DFT results

rhombohedral InAl₃AsSb₃ [R3m] by rev-vdW-DF2 → formation energy per atom -0.20 eV/atom
orthorhombic CsBi₂F₇ [Cmmm], +0.75% uniaxial strain along [001] by r2SCAN meta-GGA → lowest q = 0 optical phonon frequency ν_opt (minus sign if imaginary) -83.65 cm-1
orthorhombic Ni₅Sn [Cmmm] by HSE06 hybrid DFT → magnetic moment per atom 0.63 μB/atom
orthorhombic NbW₂Si₆ [C222] by MS-B86bl → DOS within ~0.2 eV of EF 0.238 states/eV per atom
hexagonal SrAl₂As₂ [P6₃/mmc] by GGA-PBEsol (remark: doubtful: the gap is so narrow that the bands may be crossed or inverted) → calculated smallest valence-to-conduction band gap at the same k-point 0.697 eV
trigonal PbSi₂Ge₃ [P3m1] by PET-OMAD-S (machine-learned potential) → volume per atom 24.3 Å³ per atom
SrCuAsF [P4/nmm] by HSEsol → volume per atom 17.6 Å³ per atom
tetragonal CoAgSn₄ [P4/mmm] by HSE06 hybrid DFT (remark: doubtful: it includes the strain energy of another functional's geometry) → formation energy per atom 0.15 eV/atom
orthorhombic Nb₂PtAl₃ [Cmmm], +2% biaxial strain in the (001) plane by BEEF-vdW → lowest q = 0 optical phonon frequency ν_opt (minus sign if imaginary) 66.06 cm-1
ZrMoSe3Te [P3m1], +0.5% biaxial strain in the (0001) plane by rVV10 → volume per atom 24.8 Å³ per atom
trigonal K₂ThSb₂ [P3̄m1] by HSE06 hybrid DFT → calculated smallest valence-to-conduction band gap at the same k-point 1.504 eV, harmonic average of the effective mass of holes over crystal directions 0.382 m₀, Hill-averaged shear modulus GH 12.91 GPa, polycrystalline Young's modulus (Hill) 31.47 GPa, c11 50.43 GPa, c12 17.03 GPa
CaPdAuZn [R3m] by HSE06 hybrid DFT → formation energy per atom -0.64 eV/atom
W3Se2Te4 [P-6m2], -2.4% uniaxial strain along [0001] by HISS → calculated smallest valence-to-conduction band gap at the same k-point 0.546 eV
trigonal BeZn₂Te₃ [P3m1], at 1.5 GPa by r2SCAN meta-GGA → volume per atom 25.9 Å³ per atom
Zr3TiN4O2 [Amm2] by r2SCAN meta-GGA → low-frequency dielectric constant 17.7
hexagonal LaPtZn [P6̄m2] by PET-OMat-S (machine-learned potential) → compression modulus 83 GPa